DFT results

r2SCAN+rVV10 run on ScNiBi(110) on an aluminum phosphide (110) substrate finished: W_sep = 1.42 J/m², closest atomic contact across the interface = 2.28 Å, interfacial dipole shift = -0.76 eV
r2SCAN+rVV10 run on zinc metasilicate (110) on a strontium orthotitanate (110) substrate finished: W_sep = 1.57 J/m², closest atomic contact across the interface = 1.93 Å, interfacial dipole shift = 1.97 eV
r2SCAN+rVV10 run on Pnma Sr3SiO(100) on P-3m1 Ba3MgNb2O9(11-20) finished: W_sep = 0.84 J/m², closest atomic contact across the interface = 2.43 Å, interfacial dipole shift = -0.92 eV
r2SCAN+rVV10 run on F-43m InAs(111)A on P-421m BaSe3(100) finished: W_sep = 0.95 J/m², closest atomic contact across the interface = 2.41 Å, interfacial dipole shift = 0.20 eV
r2SCAN+rVV10 run on Pm-3m LaZn(110) on P21/c Ca3WO6(001) (remark: this method failed a lab check: work of separation) finished: W_sep = 1.41 J/m²
r2SCAN+rVV10 run on Pd(111) on NaF(110) (rock salt structure) (remark: this method failed a lab check: a work of adhesion's change between two substrates) finished: W_sep = 0.65 J/m², metal–substrate work of adhesion Wa (not exceeding 2σ_metal) = 0.65 J/m², contact angle = 131 degrees
r2SCAN+rVV10 run on Ba2ZnN2(001) on a potassium fluoride (100) substrate finished: W_sep = 0.40 J/m², closest atomic contact across the interface = 2.83 Å, interfacial dipole shift = 1.25 eV
r2SCAN+rVV10 run on titanium trialuminide (001) on a Zr5Ge3(10-10) substrate finished: W_sep = 3.43 J/m², closest atomic contact across the interface = 2.72 Å, contact potential difference = -0.09 eV
r2SCAN+rVV10 run on Cu3Au(111) on an In6WO12(0001) substrate (remark: this method failed a lab check: work of separation) finished: W_sep = 1.07 J/m²
r2SCAN+rVV10 run on lithium oxide (111) on a Te4O9(0001) substrate finished: W_sep = 0.57 J/m², closest atomic contact across the interface = 2.00 Å, interfacial dipole shift = -1.15 eV
r2SCAN+rVV10 run on silver(III) oxide (110) on a strontium metavanadate (101) substrate finished: W_sep = 0.93 J/m², closest atomic contact across the interface = 2.23 Å, interfacial dipole shift = 0.95 eV
r2SCAN+rVV10 run on Cmcm ZrSi(010) on Pnma GeS(100) (remark: this method failed a lab check: work of separation) finished: W_sep = 0.65 J/m²
r2SCAN+rVV10 run on yttrium fluorosulfide (0001) on a titanium disulfide (0001) substrate finished: W_sep = 0.20 J/m², closest atomic contact across the interface = 2.82 Å, interfacial dipole shift = 1.20 eV
r2SCAN+rVV10 run on cobalt monogermanide (110) on a niobium(111) substrate finished: W_sep = 4.28 J/m², closest atomic contact across the interface = 2.46 Å, contact potential difference = 1.04 eV
r2SCAN+rVV10 run on germanium selenide (001) on a cesium bromide (110) substrate finished: W_sep = 0.22 J/m², closest atomic contact across the interface = 3.22 Å, interfacial dipole shift = 0.57 eV
r2SCAN+rVV10 run on platinum(111)/Pt-ended PtCoO2(0001) stack finished: W_sep = 5.09 J/m², metal–substrate work of adhesion Wa (not exceeding 2σ_metal) = 4.20 J/m², contact angle = 0 degrees, equilibrium interface separation deq = 2.33 Å